TS1 for HF2⁻-induced cleavage of the Si-Si bond of the Si cluster model SiF3-SiH2OH in water, 3 further explicit waters, etchant at 1 mol/L, associative path; at this point: Si-F forms / B3LYP-D4/C-PCM / silicon–silicon separation along the bond to the leaving group: 2.345 Å / imaginary frequency magnitude: 135 cm-1 / forming Si–F bond distance: 2.259 Å / attack angle relative to the bond to the leaving group: 79 deg
α-cristobalite SiO2(101) with a single-silanol density of 4.9 nm⁻², reaction O-BBr2* + H2O → O-BBr(OH)* + HBr (co-reactant's ligand exchange; following O-H* + BBr3 → O-BBr2* + HBr; the grafted B is bonded to one O of the surface), 1.63 nm² cell / HSE06-D3(BJ)//r2SCAN+rVV10 / calculated band gap of the thin slab before the reaction step (surface states included): 6.63 eV / vacuum-referenced highest occupied level of the unreacted slab: -8.15 eV / pre-reaction slab LUMO (vs. vacuum): -1.53 eV / calculated transition-state bandgap of the thin slab with surface states included: 5.93 eV / calculated energy gap of the reacted thin slab including surface states once any gaseous product has left: 7.12 eV / post-reaction HOMO level of the slab relative to E_vac (any gaseous by-product removed): -8.41 eV
tetragonal TiSrO3, Mo_Ti, net spin 0 μB at charge +2 and 1 μB at charge +1 / HISS (remark: the carrier changes its orbital on the way; depends on the cell's size; may include a distortion of the host itself; from an extrapolated curve; such barriers missed their lab check, and real ones can be far lower) / classical electron-capture energy barrier from the crossing of the configuration-coordinate curves, initial charge +2: 0.01 eV
MgO, (Ga_Mg–Sc_Mg) defect complex, charge +1, spin 1/2, about C2v symmetry, nucleus: O with 1 Ga at 2.02 Å and 5 Mg at 2.11 to 2.15 Å, 2.02 Å from the atom with the most spin, mean of 2 alike / HSE06 (remark: this charge is never the stable one) / local p-channel spin population (PAW-sphere projection): 0.039 electrons